First-principles data

Task: estimate the DFT-HSE06 result for ordered Hf0.5Ti0.5S2 in Pmn2_1.
Answer: effective mass of electrons 0.67 m₀

Q: What does DFT-HSE06 give for Zn5MgO6 in P-3m1 (pressurized to 6 GPa)?
A: The volume is 9.4 Å^3/atom.